Calculated properties

1. hexagonal ordered Ta0.6Nb0.4N (space group P-6m2), C dopant on a N site (C_N) (next to 6 Nb), 6.67% C: HSE06 DOS near E_F (about ±0.4 eV) 0.161 states/eV per atom
2. hexagonal Ti2TaZn6 (space group P6/mmm), Au dopant on a Zn site (Au_Zn), 1 in 18: HSE06 DOS near E_F (about ±0.4 eV) 0.460 states/eV per atom
3. orthorhombic YAuGe (space group Cmc21): PBEsol (remark: doubtful: the average over energy may be far from the value at the Fermi level itself, and can even change the other way) DOS near E_F (about ±0.4 eV) 0.332 states/eV per atom
4. monoclinic SrRuCuO5 (space group C2/c), neutral Cu vacancy defect (Vac_Cu), 32-atom cell: optB88-vdW DOS near E_F (about ±0.4 eV) 0.627 states/eV per atom